Calculated properties

Q: What does r2SCAN give for Pca2₁ Hf<sub>0.5</sub>Zr<sub>0.5</sub>O<sub>2</sub> with Ge on 3.12% and Ti on 3.12% of the cation sites (unstressed, one Hf<sub>15</sub>Zr<sub>15</sub>GeTiO<sub>64</sub> SQS, uniform polarization inversion, SA-type oxygen displacement across the cation planes, Pbcm structure on the path) (remark: the same calculation in r2SCAN+rVV10 missed its lab check; real films switch at far lower fields)?
A: The E<sub>c</sub>,int from the path's maximum slope, forward direction is 16.9 MV/cm and the intrinsic coercive field from max. dE/dP along the path, backward switching is 16.7 MV/cm.

Task: estimate the harmonic transition-state theory on rev-vdW-DF2 result for the surface reaction CH<sub>3</sub>CH<sub>2</sub>I_ads → CH<sub>3</sub>CHI_ads + H_ads on Ru(0001) with 9.8 × 10¹⁴ cm⁻² of preadsorbed CO (supercell area of 1.02 nm²) (remark: this method missed its lab check on clean surfaces' barriers; an adsorbed state may be short-lived; further bonds break past the saddle).
Answer: log10 of the reverse rate coefficient in s⁻¹ per surface site at 300 °C, for unit coverages of the reacting species 9.5

Q: What does HISS give for O at an interstitial site in a-InGaZnO<sub>4</sub> (at a site where it rests at charge 0 as a peroxide ion, with O bonded to Ga at 1.87 Å, Zn at 2.24 Å, and O bonded to Zn at 2.02 Å, Zn at 2.17 Å, In at 2.31 Å) (remark: a learned potential made the glass; not checked against measurements, and a related check on crystals missed; a single hole may be bound too weakly; one site in one model; includes a lasting rearrangement of the glass)?
A: The acceptor level (0/-) below E<sub>c</sub> is 0.95 eV and the acceptor level (0/-) above E<sub>v</sub> is 2.60 eV.

Q: What does r2SCAN give for one sulfur atom captured by a single vacancy in aluminium (space group Fm-3m) (S at a site neighboring 9 Al) (remark: not checked against measurements)?
A: The ZPE-uncorrected E<sub>bind</sub>(S_i–vacancy) with attraction taken as positive is 2.07 eV and the ZPE-corrected binding energy of interstitial sulfur to the vacancy (positive for attraction) is 2.11 eV.

Q: What does r²SCAN on HSE06 geometries give for C on O's site next to Mg on Hf's site in HfZrO4 (space group Pc) (polar orthorhombic phase, Hf and Zr in alternate (001) planes, charge +1, spin 1/2, on the O site with 2 Hf and 1 Zr at a mean 2.11 Å, about C1 symmetry, nucleus: C with 2 O at 1.38 to 1.41 Å, 1 Mg at 2.23 Å and 1 Hf at 2.26 Å, part of the defect and with the most spin) (remark: this charge is never the stable one)?
A: The ∫(ρ↑ − ρ↓) dV over the atom's Voronoi cell is 0.561 electrons.

Task: estimate the HSE06 result for regular Si-O bond near the a-La<sub>2</sub>O<sub>3</sub>/a-SiO<sub>2</sub> interface (2.7 Å into the amorphous SiO2 from interface 1, total charge 0, reaction: Si-O + HCl → Si-Cl + H-O) (remark: one path at one site in one model; may include a change elsewhere in the stack; not checked against measurements).
Answer: E<sub>TS</sub> − E<sub>IS</sub> 3.02 eV, reverse activation energy 3.62 eV and energy difference between final and initial states, E<sub>f</sub> − E<sub>i</sub> -0.60 eV

Task: estimate the LAK on r²SCAN geometries result for an H atom (of a hydroxyl; nearest O at 0.971 and 2.40 Å; its O has In at 2.08 Å (which has 5 O), In at 2.29 Å (6 O), In at 2.44 Å (6 O)) at interstitial H (charge -1; as a hydroxyl; nearest metals In at 2.6 Å, In at 2.7 Å, In at 3.2 Å, In at 3.2 Å and In at 3.4 Å) in non-crystalline In-Zn oxide of metal composition In:Zn = 1:1 (remark: such values missed their lab check, which had only other elements; a learned potential made the glass; it may ionize in a larger cell; metals trap two of the electrons, and in HSE06 such forms are almost never as stable as charge +1).
Answer: C_Q (e²qQ/h) of ²H 0.285 MHz and quadrupolar asymmetry parameter η<sub>Q</sub> 0.02

Q: What does r2SCAN give for substitutional Mg on the Al site at the Al-core 30° Shockley partial in aluminium antimonide (space group F-43m) (Burgers vector 1/6⟨112⟩, line along ⟨110⟩, glide plane (111), core structure: glide set, with its core atoms paired along the line, one defect per 17.5 Å of line) (remark: this method missed its lab check in Si; includes the potential of a charged line, which depends on the cell)?
A: The binding energy to the dislocation (positive = attractive) at a Fermi level 0.14 eV above the VBM is 0.81 eV and the binding energy to the dislocation (positive = attractive) at a Fermi level 1 eV above the VBM is 0.14 eV.

Q: What does PBEsol give for Cr segregant at the O-terminated Rh(111)/SiO<sub>2</sub>(0001) coincidence interface (SiO<sub>2</sub> as α-quartz) (interfacial solute density of one atom per 0.81 nm², 13:4 surface cells in coincidence at 13.9°, SiO<sub>2</sub> side strained by -1.5% and -1.5%) (remark: not checked against measurements; an idealized interface, with no sites tried inside the SiO2)?
A: The solute binding energy at the most stable site relative to a substitutional site in bulk Rh, negative if bound is -1.68 eV.

Task: estimate the HSE06 result for a Sc-for-Hf substitution (Sc<sub>Hf</sub>) in hafnium(IV) silicate (space group I4<sub>1</sub>/amd) (lowest-energy structure taken separately for each charge) (remark: not checked against measurements).
Answer: change in defect formation energy at -1.5% volumetric strain under hydrostatic deformation, charge state -1, Fermi level at the VBM 26 meV, change in defect formation energy at +1.5% volumetric strain under hydrostatic deformation, charge state -1, Fermi level at the VBM -34 meV, strain-induced shift in formation energy under -2% in-plane biaxial strain on (001), q = -1, E<sub>F</sub> = E<sub>VBM</sub> 4 meV, strain-induced shift in formation energy under +2% in-plane biaxial strain on (001), q = -1, E<sub>F</sub> = E<sub>VBM</sub> -60 meV, formation energy relative to the unstrained crystal at -1% strain under [100] uniaxial stress, charge -1, Fermi energy at the valence band edge 3 meV and formation energy relative to the unstrained crystal at +1% strain under [100] uniaxial stress, charge -1, Fermi energy at the valence band edge -11 meV

Q: What does LC-ωPBE-D3(BJ)/SMD//B3LYP-D4 with no outer waters give for the aqueous conversion of [Hg(NH2OH)2(H2O)3]²⁺ (distorted square pyramidal, singlet, ligand bound by 2 amine N, protonated at O on N ×2) to [Hg(NH2OH)2(H2O)]²⁺ (T-shaped, singlet, ligand bound by 2 amine N, protonated at O on N ×2) (balanced by liquid water; ligand, in any protonation state: hydroxylamine) (remark: not checked against measurements)?
A: The standard Gibbs energy change (ΔG°, 25 °C) is 9.5 kJ/mol.

Q: What does RPBE//rev-vdW-DF2 give for H<sub>2</sub>O* on Al-terminated NiAl(100) (remark: the same calculation in rev-vdW-DF2 missed its lab check on binding energies)?
A: The ΔG of adsorption at 200 °C and a pressure of 10 Pa, harmonic adsorbate model is 0.59 eV, the ΔG of adsorption at 300 °C and a pressure of 10 Pa, harmonic adsorbate model is 0.80 eV and the ΔG of adsorption at 400 °C and a pressure of 10 Pa, harmonic adsorbate model is 1.02 eV.

Q: What does HSE06 (partly with r²SCAN force constants) + T-matrix give for a Mg interstitial defect (Mg<sub>i</sub>) in beta-trisilicon tetranitride (space group P6<sub>3</sub>/m) (in the q = +2 charge state) (remark: not checked against measurements; the defect's scattering is probably a little low; a charged defect's resonance can depend on the cell's size; this method makes the pure crystal's conductivity far too high; rough, as an atom is too loosely held to be harmonic)?
A: The lowest resonance frequency in phonon scattering from the phase shifts, including broad resonances is 3.0 THz.

Q: What does a mean-field microkinetic model on r²SCAN+rVV10//rev-vdW-DF2 (worse than guessing on published processes) give for thermal ALD of Pt on Pt(111) from Pt(CH3)2(cod), then N2H4 (doses: 10 Pa for 2 s then 100 Pa for 10 s, with 5 s purges, cod: 1,5-cyclooctadiene) (remark: this model missed its lab check; the precursor already loosens a ligand as it lands; the model has no sink for the precursor's carbon, so any that stays limits growth; self-limited growth)?
A: The net per-cycle Pt growth at 300 °C is 0.65 atoms/nm² and the net per-cycle Pt growth at 400 °C is 2.9 atoms/nm².

Task: estimate the r2SCAN result for O-deficient site (V_O) with added F close to the a-ZrO<sub>2</sub>/a-SiO<sub>2</sub> interface (within non-crystalline ZrO<sub>2</sub>, 1.2 Å from interface no. 1) (remark: one site in one model; the defect moves or rebonds away from this site; a lower structure may be missing; includes a wider rearrangement of the stack; its depth differs with its charge; not checked against measurements).
Answer: F binding energy with E<sub>F</sub> at the valence band edge of a-ZrO<sub>2</sub> (free-atom reference, positive = bound) 3.03 eV and fluorine binding energy (positive when bound, relative to the free atom) for a midgap Fermi level in amorphous ZrO<sub>2</sub> 5.02 eV

Q: What does r2SCAN give for an In atom (bonded to 6 O; 3.07 Å from the defect) at interstitial H (charge -1; as H on metal; nearest metals Ga at 1.6 Å, In at 2.6 Å, Ga at 2.7 Å, Zn at 2.7 Å and Ga at 2.8 Å) in amorphous mixed oxide of indium, gallium and zinc in the atomic proportions 2:1:1 (remark: not checked against measurements; a learned potential made the glass; usually not the lowest form at this charge; without the cell's charged background, about 0.2 eV higher per unit of positive charge; with the core hole its sign may differ)?
A: The initial-state indium 1s core-electron binding energy minus its mean value in the film without defects is -0.20 eV and the ΔE<sub>B</sub>(In 1s, initial state) with respect to the same site in the defect-free cell is 0.08 eV.

Task: estimate the RPBE//r²SCAN+rVV10 result for the reaction 1/2 H2(g) → H(surface) on initially clean Nb(110) after adsorption of 4.3 H atoms per nm² (0.92 nm² supercell) (remark: r2SCAN+rVV10 missed its lab check).
Answer: integral reaction energy at this coverage, averaged from zero coverage -0.83 eV and ΔE<sub>r</sub> averaged over the coverage interval starting at 3.3 nm⁻² and ending at this coverage -0.84 eV

Q: What does ωB97X-D3(BJ) give for the product complex (PC) for the ligand exchange GaHF<sub>2</sub>(g) + AlH<sub>3</sub>(g) → GaH<sub>2</sub>F(g) + AlH<sub>2</sub>F(g) (spin multiplicity 1)?
A: The entropy relative to the separated reactants at 298 K and 1 bar is -141.7 J/(mol K), the r_Ga–Al (extra reactant–reactant bond) is 2.72 Å, the order of the additional gallium-aluminum bond between the two reacting species from Mayer analysis is 0.20, the r_Ga–H (extra reactant–reactant bond) is 1.72 Å, the order of the additional gallium-hydrogen bond between the two reacting species from Mayer analysis is 0.51 and the r_F–Al (extra reactant–reactant bond) is 1.76 Å.

Q: What does HSE06-D3(BJ)//r²SCAN+rVV10 give for the reaction Co* + 2 F* + Sn(acac)2(g) → Co vacancy + CoF(acac)(g) + SnF(acac)(g) at a top Co atom (originally bonded to 5 F) on (110) surface of CoF<sub>2</sub> (1.25 nm² supercell) (remark: r2SCAN+rVV10 missed its lab check on which materials etch)?
A: The overall reaction energy per atom removed is 3.17 eV.

Task: estimate the LAK on r²SCAN geometries result for an In atom (bonded to 6 O; 3.68 Å from the defect) at an O vacancy (charge +2; the missing O was bonded to 4 In; nearest metals In at 2.3 Å, In at 2.4 Å, In at 2.5 Å, In at 2.8 Å and Zn at 3.4 Å) in amorphous In-Zn oxide (In:Zn = 2:1) (remark: such values missed their lab check, which had only other elements; a learned potential made the glass).
Answer: ¹¹⁵In NQCC (C_Q) -265 MHz

Task: estimate the r2SCAN result for interstitial Ga atom in the vicinity of the a-Al<sub>2</sub>O<sub>3</sub>/a-InGaZn<sub>4</sub>O<sub>7</sub> interface (6.7 Å into the amorphous InGaZn4O7 from interface 2, bonded to 5 O at charge +3, Fermi level at the VBM of amorphous InGaZn4O7, against α-Ga) (remark: one site in one model; includes a wider rearrangement of the stack; the defect moves or rebonds away from this site; not converged with the cell's size; not checked against measurements).
Answer: defect formation energy in charge state +3 -6.14 eV

Task: estimate the LDA result for ZrO<sub>2</sub> in the tetragonal P42/nmc structure with Pr replacing 18.8% of the cations, charge-balanced by vacancies on 4.69% of the O sites (stress-free, Zr<sub>26</sub>Pr<sub>6</sub>O<sub>61</sub> SQS supercell, one configuration) (remark: the same calculation in r2SCAN+rVV10 missed its lab check; the tetragonal cell is distorted, and is tetragonal only on average; nearer to cubic than to tetragonal).
Answer: orientationally averaged static dielectric constant, clamped cell 31.6, smallest eigenvalue of the static ε<sub>r</sub> tensor at zero strain change 28.4, middle principal static relative permittivity at fixed strain 32.0 and maximum principal static dielectric constant, strain-clamped 34.5

Q: What does DD-PBE0 on HSE06 geometries give for a defect pair of a Fe-for-Ga substitution and an In-for-Ga substitution (Fe<sub>Ga</sub>–In<sub>Ga</sub>) in monoclinic gallium sesquioxide (charge +1, spin 2, on the Ga site with 6 O at a mean 2.00 Å and the Ga site with 6 O at a mean 2.00 Å, about C1 symmetry, nucleus: O with 1 Fe at 1.85 Å and 2 Ga at 1.88 to 2.01 Å, 1.85 Å from the atom with the most spin) (remark: the ground state is unsure)?
A: The isotropic ¹⁷O hyperfine constant A<sub>iso</sub> is -8.92 MHz, the anisotropic ¹⁷O hyperfine coupling constant b (A∥ = a + 2b) is -3.18 MHz, the quadrupolar coupling constant χ of oxygen-17 is 5.53 MHz and the ∫(ρ↑ − ρ↓) dV over the atom's Voronoi cell is 0.042 electrons.

Q: What does r2SCAN give for a missing nitrogen atom with 2 added hydrogen atoms near the interface of Si<sub>3</sub>N<sub>4</sub> with the polar faces of GaN (d = 6.0 Å into GaN, interface 2: N-polar GaN(000-1)/Si<sub>3</sub>N<sub>4</sub>) (remark: one site in one model; its depth differs with its charge; not checked against measurements)?
A: The ΔE(passivation) with H<sub>2</sub> molecules as the source or sink of atoms, for ε<sub>F</sub> at midgap in GaN (negative values exothermic) is 0.33 eV.